Relaxed structures from a DFT study of the reaction O-H* + O-SnCl3* → (O)2SnCl2* + HCl (later ligand exchange; following O-H* + SnCl4 → O-SnCl3* + HCl; the grafted Sn is bonded to one O and one OH of the surface) on hydroxylated rutile SnO2(110), with 4.7 terminal OH and 4.7 bridging OH per nm²

They can include metastable forms and reference structures, such as a clean host or a free molecule. Learned potentials proposed many of the starting structures, and made any amorphous part.

A slab (Cl3H23O108Sn49), relaxed in r2SCAN+rVV10 with the first 90 atoms held:
183
Lattice="11.7086 0 0 4.0184 10.9974 0 0 0 30" pbc="T T F"
H 0.828 0.143 6.003
H 3.453 1.976 6.006
H 6.062 3.806 6
H 8.692 5.643 6.003
H 11.317 7.475 6.007
H 13.927 9.304 6.001
O 2.922 1.295 6.444
O 5.537 3.125 6.444
O 8.164 4.962 6.444
O 10.786 6.794 6.445
O 13.402 8.622 6.445
O 4.319 10.459 6.444
H 6.565 1.755 6.693
H 9.187 3.588 6.692
H 11.807 5.422 6.694
H 2.718 7.256 6.695
H 5.341 9.089 6.694
H 7.963 10.921 6.693
O 7.095 1.01 7.107
O 9.716 2.843 7.107
O 12.337 4.676 7.109
O 3.249 6.51 7.108
O 5.871 8.343 7.108
O 8.492 10.176 7.108
O 9.669 0.12 8.24
O 12.29 1.953 8.241
O 3.202 3.786 8.242
O 5.824 5.619 8.24
O 8.445 7.452 8.241
O 11.066 9.284 8.242
Sn 2.659 1.777 8.392
Sn 5.279 3.61 8.392
Sn 7.901 5.443 8.391
Sn 10.522 7.275 8.392
Sn 13.143 9.109 8.392
Sn 4.056 10.942 8.392
Sn 8.5 1.793 8.464
Sn 11.122 3.626 8.466
Sn 2.034 5.459 8.466
Sn 4.655 7.292 8.465
Sn 7.277 9.125 8.466
Sn 9.898 10.958 8.466
O 4.719 1.633 8.638
O 7.339 3.466 8.635
O 9.961 5.299 8.638
O 12.582 7.132 8.639
O 3.494 8.965 8.635
O 6.116 10.798 8.637
O 7.262 0.776 9.745
O 9.883 2.609 9.745
O 12.504 4.442 9.746
O 3.417 6.274 9.745
O 6.038 8.107 9.745
O 8.659 9.94 9.746
O 11.658 0.071 10.449
O 2.571 1.904 10.45
O 5.192 3.738 10.449
O 7.813 5.571 10.449
O 10.434 7.403 10.45
O 13.055 9.236 10.45
Sn 1.314 0.911 11.747
O 5.114 1.058 11.712
Sn 3.936 2.744 11.747
O 7.735 2.891 11.712
Sn 6.556 4.577 11.747
O 10.356 4.724 11.713
Sn 9.178 6.41 11.747
O 12.977 6.557 11.713
Sn 11.799 8.243 11.747
O 3.89 8.39 11.713
Sn 14.42 10.076 11.748
O 6.511 10.223 11.714
Sn 7.173 0.905 11.802
Sn 9.794 2.737 11.802
Sn 12.415 4.57 11.802
Sn 3.328 6.403 11.802
Sn 5.949 8.236 11.802
Sn 8.57 10.069 11.803
O 9.226 0.759 11.857
O 11.847 2.592 11.857
O 2.76 4.425 11.857
O 5.381 6.258 11.858
O 8.002 8.091 11.858
O 10.623 9.924 11.857
O 2.657 1.782 13.054
O 5.278 3.615 13.054
O 7.899 5.448 13.054
O 10.52 7.281 13.055
O 13.141 9.114 13.055
O 4.054 10.947 13.054
O 7.122 0.973 13.849
O 9.745 2.809 13.848
O 12.363 4.639 13.847
O 3.277 6.474 13.845
O 5.899 8.308 13.846
O 8.524 10.142 13.85
O 9.645 0.164 15.048
O 12.263 1.996 15.046
O 3.174 3.828 15.047
O 5.798 5.668 15.043
O 8.417 7.496 15.04
Sn 11.697 0.019 15.101
Sn 2.607 1.85 15.101
Sn 5.229 3.688 15.098
Sn 7.851 5.518 15.102
Sn 13.705 5.509 15.148
Sn 10.469 7.35 15.102
Sn 7.243 9.176 15.146
Sn 13.092 9.186 15.102
O 11.036 9.329 15.054
Sn 5.843 0.014 15.165
O 4.666 1.699 15.188
Sn 8.467 1.846 15.154
O 7.288 3.533 15.188
Sn 11.087 3.678 15.16
O 9.909 5.365 15.187
O 12.528 7.198 15.194
Sn 4.622 7.347 15.151
O 3.443 9.03 15.185
O 6.065 10.86 15.191
O 7.217 0.848 16.449
O 3.366 6.346 16.439
O 9.834 2.68 16.452
O 12.452 4.523 16.452
O 5.984 8.202 16.454
O 8.589 10.012 16.461
O 5.143 3.822 17.149
O 11.629 0.13 17.161
O 2.521 1.951 17.158
O 7.763 5.657 17.157
O 10.369 7.48 17.161
O 13.017 9.306 17.158
O 5.065 1.116 18.22
O 7.69 2.954 18.251
O 10.303 4.789 18.254
O 12.936 6.621 18.277
O 3.836 8.442 18.251
Sn 3.911 2.788 18.42
Sn 6.532 4.623 18.435
Sn 11.768 8.287 18.428
Sn 14.397 10.127 18.441
O 6.457 10.269 18.396
Sn 1.273 0.969 18.455
Sn 7.124 0.978 18.508
Sn 9.745 2.81 18.513
Sn 12.361 4.645 18.516
Sn 3.282 6.455 18.484
Sn 9.141 6.458 18.452
Sn 5.88 8.309 18.509
Sn 8.534 10.136 18.519
O 11.823 2.643 18.644
O 2.734 4.457 18.639
O 5.367 6.306 18.638
O 10.606 9.96 18.635
O 9.201 0.802 18.657
O 7.951 8.134 18.717
O 2.707 1.751 19.788
O 5.312 3.574 19.78
O 7.927 5.403 19.798
O 10.555 7.242 19.794
O 13.156 9.092 19.787
O 4.091 10.899 19.78
H 3.265 1.038 20.217
H 5.847 2.826 20.194
H 8.458 4.656 20.216
H 11.082 6.494 20.214
H 13.661 8.391 20.269
O 6.832 1.464 20.443
O 9.496 3.33 20.448
O 3.141 6.928 20.44
O 8.403 10.73 20.443
O 12.105 5.131 20.455
O 5.409 8.536 20.557
H 4.734 7.838 20.744
H 6.237 0.808 20.841
H 11.61 4.434 20.912
H 9.074 2.628 20.961
H 2.717 6.239 20.968
H 8.102 10.08 21.094
Sn 4.739 10.274 21.629
Cl 12.179 1.521 22.308
Cl 14.672 9.23 22.681
Cl 6.664 9.938 22.939

A slab (Cl3H23O108Sn49), relaxed in r2SCAN+rVV10 with the first 90 atoms held:
183
Lattice="11.7086 0 0 4.0184 10.9974 0 0 0 30" pbc="T T F"
H 0.828 0.143 6.003
H 3.453 1.976 6.006
H 6.062 3.806 6
H 8.692 5.643 6.003
H 11.317 7.475 6.007
H 13.927 9.304 6.001
O 2.922 1.295 6.444
O 5.537 3.125 6.444
O 8.164 4.962 6.444
O 10.786 6.794 6.445
O 13.402 8.622 6.445
O 4.319 10.459 6.444
H 6.565 1.755 6.693
H 9.187 3.588 6.692
H 11.807 5.422 6.694
H 2.718 7.256 6.695
H 5.341 9.089 6.694
H 7.963 10.921 6.693
O 7.095 1.01 7.107
O 9.716 2.843 7.107
O 12.337 4.676 7.109
O 3.249 6.51 7.108
O 5.871 8.343 7.108
O 8.492 10.176 7.108
O 9.669 0.12 8.24
O 12.29 1.953 8.241
O 3.202 3.786 8.242
O 5.824 5.619 8.24
O 8.445 7.452 8.241
O 11.066 9.284 8.242
Sn 2.659 1.777 8.392
Sn 5.279 3.61 8.392
Sn 7.901 5.443 8.391
Sn 10.522 7.275 8.392
Sn 13.143 9.109 8.392
Sn 4.056 10.942 8.392
Sn 8.5 1.793 8.464
Sn 11.122 3.626 8.466
Sn 2.034 5.459 8.466
Sn 4.655 7.292 8.465
Sn 7.277 9.125 8.466
Sn 9.898 10.958 8.466
O 4.719 1.633 8.638
O 7.339 3.466 8.635
O 9.961 5.299 8.638
O 12.582 7.132 8.639
O 3.494 8.965 8.635
O 6.116 10.798 8.637
O 7.262 0.776 9.745
O 9.883 2.609 9.745
O 12.504 4.442 9.746
O 3.417 6.274 9.745
O 6.038 8.107 9.745
O 8.659 9.94 9.746
O 11.658 0.071 10.449
O 2.571 1.904 10.45
O 5.192 3.738 10.449
O 7.813 5.571 10.449
O 10.434 7.403 10.45
O 13.055 9.236 10.45
Sn 1.314 0.911 11.747
O 5.114 1.058 11.712
Sn 3.936 2.744 11.747
O 7.735 2.891 11.712
Sn 6.556 4.577 11.747
O 10.356 4.724 11.713
Sn 9.178 6.41 11.747
O 12.977 6.557 11.713
Sn 11.799 8.243 11.747
O 3.89 8.39 11.713
Sn 14.42 10.076 11.748
O 6.511 10.223 11.714
Sn 7.173 0.905 11.802
Sn 9.794 2.737 11.802
Sn 12.415 4.57 11.802
Sn 3.328 6.403 11.802
Sn 5.949 8.236 11.802
Sn 8.57 10.069 11.803
O 9.226 0.759 11.857
O 11.847 2.592 11.857
O 2.76 4.425 11.857
O 5.381 6.258 11.858
O 8.002 8.091 11.858
O 10.623 9.924 11.857
O 2.657 1.782 13.054
O 5.278 3.615 13.054
O 7.899 5.448 13.054
O 10.52 7.281 13.055
O 13.141 9.114 13.055
O 4.054 10.947 13.054
O 7.124 0.974 13.847
O 9.745 2.809 13.848
O 12.364 4.64 13.847
O 3.279 6.475 13.848
O 5.9 8.307 13.848
O 8.52 10.139 13.851
O 9.645 0.165 15.047
O 12.264 1.997 15.043
O 3.174 3.829 15.047
O 5.8 5.668 15.047
O 8.417 7.495 15.046
Sn 11.697 0.019 15.098
Sn 2.608 1.85 15.097
Sn 5.229 3.688 15.098
Sn 7.851 5.517 15.104
Sn 10.469 7.349 15.103
Sn 13.091 9.185 15.098
O 11.035 9.327 15.052
Sn 5.842 0.014 15.159
O 4.667 1.7 15.185
Sn 8.468 1.846 15.154
O 7.288 3.533 15.188
Sn 11.088 3.678 15.156
O 9.909 5.364 15.192
Sn 13.706 5.511 15.151
O 12.527 7.197 15.19
Sn 4.623 7.349 15.156
O 3.442 9.03 15.186
Sn 7.24 9.174 15.155
O 6.065 10.861 15.19
O 7.215 0.847 16.444
O 3.367 6.348 16.443
O 9.838 2.684 16.454
O 12.447 4.523 16.454
O 5.981 8.199 16.463
O 8.592 10.017 16.461
O 11.626 0.136 17.154
O 2.523 1.956 17.151
O 5.141 3.823 17.15
O 7.767 5.649 17.166
O 10.371 7.474 17.164
O 13.014 9.297 17.15
O 5.082 1.128 18.219
O 7.7 2.966 18.242
O 10.305 4.787 18.302
O 12.931 6.622 18.267
O 3.841 8.444 18.255
Sn 1.277 0.971 18.441
Sn 3.909 2.785 18.425
Sn 6.527 4.621 18.435
Sn 11.767 8.29 18.428
Sn 14.397 10.122 18.427
O 6.455 10.27 18.368
Sn 7.125 0.978 18.499
Sn 9.745 2.799 18.515
Sn 12.367 4.647 18.516
Sn 3.282 6.457 18.49
Sn 9.139 6.459 18.456
Sn 5.882 8.316 18.533
Sn 8.529 10.138 18.517
O 9.194 0.784 18.62
O 2.738 4.456 18.628
O 10.599 9.96 18.647
O 11.824 2.647 18.666
O 5.369 6.308 18.657
O 7.95 8.128 18.693
O 2.703 1.735 19.784
O 5.308 3.571 19.784
O 7.919 5.408 19.811
O 10.551 7.249 19.8
O 13.16 9.091 19.778
O 4.085 10.916 19.762
H 3.262 0.985 20.183
H 5.826 2.812 20.197
H 11.068 6.522 20.246
H 8.416 4.694 20.282
H 13.67 8.386 20.253
O 6.759 1.402 20.439
O 3.113 6.932 20.44
O 8.197 10.644 20.428
O 9.34 3.093 20.466
O 12.206 5.157 20.463
O 5.406 8.588 20.583
H 7.581 1.714 20.85
H 4.751 7.883 20.789
H 2.621 6.258 20.931
H 9.009 10.892 20.892
H 11.979 4.413 21.034
H 10.025 2.747 21.058
Sn 4.694 10.348 21.626
Cl 11.909 1.643 22.223
Cl 14.617 9.286 22.647
Cl 6.517 10.211 23.041

A slab (Cl3H23O108Sn49), relaxed in r2SCAN+rVV10 with the first 90 atoms held:
183
Lattice="11.7086 0 0 4.0184 10.9974 0 0 0 30" pbc="T T F"
H 0.828 0.143 6.003
H 3.453 1.976 6.006
H 6.062 3.806 6
H 8.692 5.643 6.003
H 11.317 7.475 6.007
H 13.927 9.304 6.001
O 2.922 1.295 6.444
O 5.537 3.125 6.444
O 8.164 4.962 6.444
O 10.786 6.794 6.445
O 13.402 8.622 6.445
O 4.319 10.459 6.444
H 6.565 1.755 6.693
H 9.187 3.588 6.692
H 11.807 5.422 6.694
H 2.718 7.256 6.695
H 5.341 9.089 6.694
H 7.963 10.921 6.693
O 7.095 1.01 7.107
O 9.716 2.843 7.107
O 12.337 4.676 7.109
O 3.249 6.51 7.108
O 5.871 8.343 7.108
O 8.492 10.176 7.108
O 9.669 0.12 8.24
O 12.29 1.953 8.241
O 3.202 3.786 8.242
O 5.824 5.618 8.24
O 8.445 7.452 8.241
O 11.066 9.284 8.242
Sn 2.659 1.777 8.392
Sn 5.279 3.61 8.392
Sn 7.901 5.443 8.391
Sn 10.522 7.275 8.392
Sn 13.143 9.109 8.392
Sn 4.056 10.942 8.392
Sn 8.5 1.793 8.464
Sn 11.122 3.626 8.466
Sn 2.034 5.459 8.466
Sn 4.655 7.292 8.465
Sn 7.277 9.125 8.466
Sn 9.898 10.958 8.466
O 4.719 1.633 8.638
O 7.339 3.466 8.635
O 9.961 5.299 8.638
O 12.582 7.132 8.638
O 3.494 8.965 8.635
O 6.116 10.798 8.637
O 7.262 0.776 9.745
O 9.883 2.609 9.745
O 12.504 4.442 9.746
O 3.417 6.274 9.746
O 6.038 8.107 9.745
O 8.659 9.94 9.746
O 11.658 0.071 10.449
O 2.571 1.904 10.45
O 5.192 3.738 10.449
O 7.813 5.57 10.449
O 10.434 7.403 10.45
O 13.056 9.236 10.45
Sn 1.314 0.911 11.747
O 5.114 1.058 11.712
Sn 3.936 2.744 11.747
O 7.735 2.891 11.712
Sn 6.556 4.577 11.747
O 10.356 4.724 11.713
Sn 9.178 6.41 11.747
O 12.977 6.557 11.713
Sn 11.799 8.243 11.747
O 3.89 8.39 11.713
Sn 14.42 10.076 11.748
O 6.511 10.223 11.714
Sn 7.173 0.904 11.802
Sn 9.794 2.737 11.802
Sn 12.415 4.57 11.802
Sn 3.328 6.403 11.802
Sn 5.949 8.236 11.802
Sn 8.57 10.069 11.802
O 9.226 0.759 11.857
O 11.847 2.592 11.857
O 2.76 4.425 11.858
O 5.381 6.258 11.858
O 8.002 8.091 11.858
O 10.623 9.924 11.857
O 2.657 1.782 13.054
O 5.278 3.615 13.054
O 7.899 5.448 13.054
O 10.52 7.28 13.054
O 13.141 9.114 13.054
O 4.054 10.947 13.054
O 7.125 0.972 13.849
O 9.748 2.805 13.849
O 12.363 4.638 13.848
O 3.277 6.475 13.843
O 5.902 8.308 13.846
O 8.523 10.138 13.849
O 12.265 2 15.05
O 3.174 3.829 15.042
O 5.798 5.664 15.043
O 8.419 7.496 15.05
Sn 11.696 0.02 15.099
O 9.643 0.161 15.056
Sn 2.609 1.85 15.099
Sn 5.229 3.684 15.098
Sn 7.852 5.517 15.1
Sn 13.707 5.507 15.144
Sn 4.623 7.345 15.145
Sn 10.472 7.349 15.102
Sn 13.092 9.182 15.104
O 11.04 9.326 15.052
Sn 5.844 0.011 15.16
O 4.667 1.697 15.185
Sn 8.467 1.846 15.157
O 7.288 3.531 15.185
Sn 11.088 3.68 15.162
O 9.911 5.364 15.183
O 12.532 7.196 15.193
O 3.442 9.029 15.189
Sn 7.244 9.178 15.156
O 6.064 10.862 15.184
O 3.36 6.351 16.435
O 5.977 8.189 16.449
O 7.212 0.847 16.451
O 9.832 2.69 16.453
O 12.451 4.538 16.462
O 8.6 10.014 16.456
O 5.141 3.807 17.148
O 11.621 0.137 17.154
O 2.523 1.972 17.154
O 7.775 5.635 17.154
O 10.399 7.456 17.163
O 13.008 9.291 17.17
O 5.065 1.111 18.256
O 7.687 2.945 18.254
O 10.316 4.788 18.276
O 3.817 8.438 18.278
O 6.452 10.275 18.282
Sn 1.286 0.962 18.44
Sn 3.911 2.783 18.432
Sn 6.533 4.612 18.429
Sn 9.145 6.454 18.445
O 12.964 6.634 18.354
Sn 11.761 8.287 18.449
Sn 14.39 10.132 18.426
Sn 7.127 0.965 18.511
Sn 9.745 2.813 18.515
Sn 12.373 4.64 18.526
Sn 3.301 6.457 18.478
Sn 5.894 8.298 18.506
Sn 8.514 10.137 18.522
O 9.209 0.81 18.629
O 2.741 4.463 18.643
O 5.369 6.288 18.609
O 10.585 9.955 18.64
O 11.825 2.633 18.656
O 7.972 8.127 18.666
O 2.689 1.744 19.792
O 5.312 3.566 19.776
O 7.924 5.41 19.791
O 10.555 7.238 19.805
O 13.092 9.206 19.777
O 4.078 10.913 19.791
H 3.217 1.006 20.223
H 5.84 2.832 20.211
H 8.45 4.67 20.223
H 11.083 6.497 20.227
H 4.599 10.173 20.21
O 5.553 8.685 20.438
O 6.875 1.451 20.452
O 9.479 3.3 20.457
O 12.136 5.12 20.472
O 3.283 6.752 20.513
O 8.282 10.651 20.462
H 13.438 8.817 20.605
H 6.34 0.78 20.901
H 8.957 2.625 20.915
H 11.631 4.438 20.937
H 2.72 6.104 20.963
H 7.824 9.974 20.983
Sn 4.753 7.688 21.921
Cl 5.198 5.492 22.547
Cl 14.491 8.784 22.648
Cl 6.202 8.723 23.47

A slab (Cl3H23O108Sn49), relaxed in r2SCAN+rVV10 with the first 90 atoms held:
183
Lattice="11.7086 0 0 4.0184 10.9974 0 0 0 30" pbc="T T F"
H 0.828 0.143 6.003
H 3.453 1.976 6.006
H 6.062 3.806 6
H 8.692 5.643 6.003
H 11.317 7.475 6.007
H 13.927 9.304 6.001
O 2.922 1.295 6.444
O 5.537 3.125 6.444
O 8.164 4.962 6.444
O 10.786 6.794 6.445
O 13.402 8.622 6.445
O 4.319 10.459 6.444
H 6.565 1.755 6.693
H 9.187 3.588 6.692
H 11.807 5.422 6.694
H 2.718 7.256 6.695
H 5.341 9.089 6.694
H 7.963 10.921 6.693
O 7.095 1.01 7.107
O 9.716 2.843 7.107
O 12.337 4.676 7.109
O 3.249 6.51 7.108
O 5.871 8.343 7.108
O 8.492 10.176 7.108
O 9.669 0.12 8.24
O 12.29 1.953 8.241
O 3.202 3.786 8.242
O 5.824 5.619 8.24
O 8.445 7.452 8.241
O 11.066 9.284 8.242
Sn 2.659 1.777 8.392
Sn 5.279 3.61 8.392
Sn 7.901 5.443 8.391
Sn 10.522 7.275 8.392
Sn 13.143 9.109 8.392
Sn 4.056 10.942 8.392
Sn 8.5 1.793 8.464
Sn 11.122 3.626 8.466
Sn 2.034 5.459 8.466
Sn 4.655 7.292 8.465
Sn 7.277 9.125 8.466
Sn 9.898 10.958 8.466
O 4.719 1.633 8.638
O 7.339 3.466 8.635
O 9.961 5.299 8.638
O 12.582 7.132 8.639
O 3.494 8.965 8.635
O 6.116 10.798 8.637
O 7.262 0.776 9.745
O 9.883 2.609 9.745
O 12.504 4.442 9.746
O 3.417 6.274 9.745
O 6.038 8.107 9.745
O 8.659 9.94 9.746
O 11.658 0.071 10.449
O 2.571 1.904 10.45
O 5.192 3.738 10.449
O 7.813 5.571 10.449
O 10.434 7.403 10.45
O 13.055 9.236 10.45
Sn 1.314 0.911 11.747
O 5.114 1.058 11.712
Sn 3.936 2.744 11.747
O 7.735 2.891 11.712
Sn 6.556 4.577 11.747
O 10.356 4.724 11.713
Sn 9.178 6.41 11.747
O 12.977 6.557 11.713
Sn 11.799 8.243 11.747
O 3.89 8.39 11.713
Sn 14.42 10.076 11.748
O 6.511 10.223 11.714
Sn 7.173 0.905 11.802
Sn 9.794 2.737 11.802
Sn 12.415 4.57 11.802
Sn 3.328 6.403 11.802
Sn 5.949 8.236 11.802
Sn 8.57 10.069 11.803
O 9.226 0.759 11.857
O 11.847 2.592 11.857
O 2.76 4.425 11.857
O 5.381 6.258 11.858
O 8.002 8.091 11.858
O 10.623 9.924 11.857
O 2.657 1.782 13.054
O 5.278 3.615 13.054
O 7.899 5.448 13.054
O 10.52 7.281 13.055
O 13.141 9.114 13.055
O 4.054 10.947 13.054
O 7.126 0.974 13.848
O 9.746 2.805 13.849
O 12.369 4.638 13.849
O 3.276 6.471 13.848
O 5.898 8.308 13.843
O 8.523 10.142 13.846
O 3.177 3.833 15.05
O 5.795 5.662 15.042
O 8.419 7.497 15.044
Sn 11.694 0.018 15.104
O 9.642 0.162 15.053
Sn 2.609 1.853 15.099
O 12.264 1.995 15.056
Sn 5.23 3.683 15.1
Sn 7.85 5.517 15.099
Sn 4.619 7.341 15.145
Sn 10.472 7.35 15.101
Sn 7.244 9.178 15.145
Sn 13.093 9.182 15.103
O 11.04 9.329 15.05
Sn 5.846 0.014 15.156
O 4.666 1.698 15.185
Sn 8.465 1.844 15.16
O 7.288 3.53 15.185
Sn 11.088 3.679 15.157
O 9.909 5.364 15.186
Sn 13.709 5.513 15.162
O 12.531 7.197 15.184
O 3.444 9.029 15.193
O 6.063 10.862 15.19
O 5.981 8.184 16.436
O 8.598 10.022 16.449
O 7.203 0.85 16.457
O 9.833 2.681 16.452
O 12.453 4.524 16.452
O 3.363 6.371 16.462
O 7.762 5.64 17.149
O 11.61 0.128 17.17
O 2.533 1.97 17.154
O 5.144 3.806 17.155
O 10.395 7.469 17.155
O 13.019 9.29 17.164
O 5.055 1.111 18.282
O 7.685 2.944 18.257
O 10.308 4.778 18.256
O 12.936 6.622 18.274
O 6.437 10.272 18.279
Sn 1.284 0.968 18.427
Sn 3.907 2.795 18.44
Sn 6.531 4.616 18.434
Sn 9.154 6.445 18.43
Sn 11.765 8.287 18.446
O 3.875 8.467 18.354
Sn 14.381 10.121 18.449
Sn 7.116 0.973 18.522
Sn 9.747 2.799 18.511
Sn 12.366 4.647 18.513
Sn 3.285 6.473 18.525
Sn 5.921 8.291 18.479
Sn 8.514 10.131 18.506
O 9.187 0.791 18.641
O 11.83 2.644 18.63
O 5.362 6.297 18.647
O 7.989 8.121 18.611
O 2.738 4.466 18.656
O 10.593 9.96 18.667
O 11.695 0.041 19.778
O 2.68 1.75 19.791
O 5.31 3.577 19.792
O 7.933 5.4 19.777
O 10.545 7.242 19.793
O 13.175 9.071 19.805
H 3.2 1.011 20.211
H 5.838 2.838 20.222
H 8.461 4.666 20.212
H 11.07 6.502 20.224
H 13.704 8.33 20.226
O 8.174 10.517 20.438
O 6.882 1.487 20.463
O 9.494 3.285 20.453
O 12.106 5.133 20.456
O 3.045 6.953 20.471
O 5.9 8.591 20.513
H 4.353 10.647 20.602
H 8.961 2.614 20.902
H 11.598 4.45 20.916
H 2.537 6.271 20.933
H 6.425 0.811 20.983
H 5.347 7.934 20.964
Sn 7.373 9.522 21.921
Cl 7.78 7.324 22.563
Cl 5.413 10.636 22.645
Cl 8.839 10.541 23.465

A slab (Cl2H22O108Sn49), relaxed in r2SCAN+rVV10 with the first 90 atoms held:
181
Lattice="11.7086 0 0 4.0184 10.9974 0 0 0 30" pbc="T T F"
H 0.828 0.143 6.003
H 3.453 1.976 6.006
H 6.062 3.806 6
H 8.692 5.643 6.003
H 11.317 7.475 6.007
H 13.927 9.304 6.001
O 2.922 1.295 6.444
O 5.537 3.125 6.444
O 8.164 4.962 6.444
O 10.786 6.794 6.445
O 13.402 8.622 6.445
O 4.319 10.459 6.444
H 6.565 1.755 6.693
H 9.187 3.588 6.692
H 11.807 5.422 6.694
H 2.718 7.256 6.695
H 5.341 9.089 6.694
H 7.963 10.921 6.693
O 7.095 1.01 7.107
O 9.716 2.843 7.107
O 12.337 4.676 7.109
O 3.249 6.51 7.108
O 5.871 8.343 7.108
O 8.492 10.176 7.108
O 9.669 0.12 8.24
O 12.29 1.953 8.241
O 3.202 3.786 8.242
O 5.824 5.619 8.24
O 8.445 7.452 8.241
O 11.066 9.284 8.242
Sn 2.659 1.777 8.392
Sn 5.279 3.61 8.392
Sn 7.901 5.443 8.391
Sn 10.522 7.275 8.392
Sn 13.143 9.109 8.392
Sn 4.056 10.942 8.392
Sn 8.5 1.793 8.464
Sn 11.122 3.626 8.466
Sn 2.034 5.459 8.466
Sn 4.655 7.292 8.465
Sn 7.277 9.125 8.466
Sn 9.898 10.958 8.466
O 4.719 1.633 8.638
O 7.339 3.466 8.635
O 9.961 5.299 8.638
O 12.582 7.132 8.639
O 3.494 8.965 8.635
O 6.116 10.798 8.637
O 7.262 0.776 9.745
O 9.883 2.609 9.745
O 12.504 4.442 9.746
O 3.417 6.274 9.745
O 6.038 8.107 9.745
O 8.659 9.94 9.746
O 11.658 0.071 10.449
O 2.571 1.904 10.45
O 5.192 3.738 10.449
O 7.813 5.571 10.449
O 10.434 7.403 10.45
O 13.055 9.236 10.45
Sn 1.314 0.911 11.747
O 5.114 1.058 11.712
Sn 3.936 2.744 11.747
O 7.735 2.891 11.712
Sn 6.556 4.577 11.747
O 10.356 4.724 11.713
Sn 9.178 6.41 11.747
O 12.977 6.557 11.713
Sn 11.799 8.243 11.747
O 3.89 8.39 11.713
Sn 14.42 10.076 11.748
O 6.511 10.223 11.714
Sn 7.173 0.905 11.802
Sn 9.794 2.737 11.802
Sn 12.415 4.57 11.802
Sn 3.328 6.403 11.802
Sn 5.949 8.236 11.802
Sn 8.57 10.069 11.803
O 9.226 0.759 11.857
O 11.847 2.592 11.857
O 2.76 4.425 11.857
O 5.381 6.258 11.858
O 8.002 8.091 11.858
O 10.623 9.924 11.857
O 2.657 1.782 13.054
O 5.278 3.615 13.054
O 7.899 5.448 13.054
O 10.52 7.281 13.055
O 13.141 9.114 13.055
O 4.054 10.947 13.054
O 7.123 0.978 13.847
O 9.743 2.809 13.847
O 12.368 4.642 13.848
O 5.896 8.307 13.849
O 8.519 10.142 13.847
O 3.278 6.474 13.85
O 9.641 0.165 15.044
O 12.262 1.995 15.046
O 3.177 3.832 15.048
O 5.797 5.664 15.045
O 8.415 7.498 15.04
O 11.04 9.331 15.043
Sn 11.694 0.018 15.102
Sn 2.606 1.855 15.099
Sn 5.23 3.685 15.099
Sn 7.849 5.52 15.101
Sn 10.468 7.353 15.1
Sn 13.093 9.183 15.1
Sn 5.846 0.014 15.15
O 4.666 1.698 15.191
Sn 8.466 1.847 15.156
O 7.289 3.533 15.189
Sn 11.087 3.679 15.151
O 9.908 5.366 15.19
Sn 13.709 5.515 15.162
O 12.527 7.198 15.188
Sn 4.62 7.343 15.16
O 3.444 9.03 15.192
Sn 7.239 9.178 15.151
O 6.063 10.864 15.192
O 12.453 4.507 16.446
O 8.61 10.01 16.447
O 7.206 0.854 16.452
O 9.833 2.682 16.451
O 3.364 6.36 16.462
O 5.987 8.186 16.458
O 11.606 0.134 17.161
O 2.522 1.977 17.156
O 5.146 3.81 17.153
O 7.759 5.655 17.158
O 10.368 7.488 17.155
O 13.011 9.308 17.153
O 12.915 6.612 18.223
O 5.059 1.123 18.274
O 7.684 2.956 18.261
O 10.306 4.783 18.258
O 3.849 8.458 18.312
O 6.472 10.293 18.262
Sn 1.28 0.959 18.428
Sn 3.903 2.802 18.429
Sn 6.522 4.63 18.438
Sn 9.149 6.454 18.44
Sn 11.769 8.288 18.43
Sn 14.378 10.123 18.448
Sn 7.125 0.981 18.51
Sn 9.744 2.81 18.51
Sn 12.364 4.641 18.501
Sn 3.269 6.477 18.531
Sn 5.893 8.302 18.515
Sn 8.532 10.145 18.495
O 2.73 4.463 18.648
O 10.603 9.969 18.649
O 9.199 0.802 18.659
O 11.823 2.63 18.656
O 5.347 6.299 18.652
O 7.978 8.132 18.707
O 2.679 1.76 19.794
O 5.305 3.576 19.79
O 7.928 5.407 19.789
O 10.555 7.243 19.786
O 13.168 9.063 19.79
O 4.074 10.921 19.8
H 3.207 1.051 20.238
H 5.834 2.834 20.209
H 8.456 4.666 20.215
H 11.082 6.503 20.213
H 13.693 8.297 20.202
H 4.569 10.183 20.243
O 12.113 5.133 20.448
O 6.87 1.465 20.456
O 9.489 3.297 20.455
O 2.887 6.927 20.452
O 5.677 8.737 20.474
O 8.296 10.518 20.474
H 2.302 6.254 20.831
H 6.364 0.777 20.91
H 8.972 2.615 20.907
H 11.604 4.45 20.909
Sn 7.204 9.294 21.539
Cl 8.404 7.588 22.504
Cl 6.317 10.648 23.185
